MoAl$_{4}$ (I4/m, #87) by PBEsol+DMFT => maximum long-time d-shell magnetic moment in the paramagnetic phase 0.193 Bohr magnetons, largest equal-time local magnetic moment of any d shell 1.714 Bohr magnetons, quasiparticle mass renormalization 1.102
Li$_{2}$SiSe$_{3}$ (Imm2, #44), lattice fixed to that of Li$_{2}$GeSe$_{3}$ by HSE06 hybrid DFT => avg. NN distance r$_{NN}$ 2.354 Å, mean bond length between the Si site and its 4 nearest neighbours 2.328 Å
HgMg2S3 (Cm) by r2SCAN meta-GGA => V/N 23.8 A^3/atom
MgSc$_{3}$C (Pm$\bar{3}$m, #221) by LAK => DOS near E$_{F}$ (about ±0.2 eV) 0.836 states/eV per atom
AuBiOTe (Cmme, #67), at a pressure of 4.5 GPa by MS2 => computed band gap E$_{g}$ 0.00 eV
ordered KBaAs$_{0.5}$P$_{0.5}$ (P$\bar{4}$m2, #115) by r2SCAN+D3(BJ) => V/N 37.7 A^3/atom
Cu$_{4}$Sn (I4/m, #87) by r2SCAN+SOC => DOS near E$_{F}$ (about ±0.4 eV) 0.247 states/eV per atom
B2 LiPd, +3% (111) biaxial strain by r2SCAN meta-GGA => DOS near E$_{F}$ (about ±0.2 eV) 0.286 states/eV per atom, avg. Fermi velocity v$_{F}$ 8.708 10⁵ m/s, E(ε) − E(0) 10.75 meV atom⁻¹, ⟨σ$_{∥}$⟩ (tension positive) 4.328 GPa
KHCl$_{2}$ (R$\bar{3}$m, #166) by DFT (PBEsol) => frequency of the lowest Γ-point optical mode (negative values denote imaginary frequencies) 86.22 cm-1, one-third of the trace of the high-frequency dielectric tensor 2.155, directionally averaged long-wavelength refractive index 1.468, birefringence (n$_{e}$ − n$_{o}$) 0.189
Au$_{3}$InAl$_{2}$ (P4/mmm, #123) by optB88-vdW => DOS near E$_{F}$ (about ±0.2 eV) 0.361 states/eV per atom
SrZnSeO$_{5}$ (C2/c, #15), lattice fixed to that of SrZnTeO$_{5}$ by r2SCAN meta-GGA (remark: without LO-TO splitting) => highest phonon wavenumber at q = 0 (without LO–TO splitting) 641 cm-1
BaAg$_{2}$Zn (R$\bar{3}$m, #166) by N12 => V/N 26.0 A^3/atom
Cu$_{2}$HgPbTe$_{4}$ (I$\bar{4}$2m, #121) by DFT (PBEsol) => frequency of the lowest Γ-point optical mode (negative values denote imaginary frequencies) 36.10 cm-1
δ′-niobium nitride by r2SCAN meta-GGA => intrinsic resistivity at 300 K 17.9 μΩ cm [expt.: NbN (phase not stated): resistivity = 58 μΩ cm]
ordered CuIn$_{0.2}$Al$_{0.8}$ (P4/mmm, #123) by HSE06 hybrid DFT => DOS near E$_{F}$ (about ±0.2 eV) 0.229 states/eV per atom
NbW3S8 (C2/m) by r2SCAN+D3(BJ) => DOS near E$_{F}$ (about ±0.4 eV) 0.382 states/eV per atom, highest zone-center phonon frequency of the computed cell 402.0 cm-1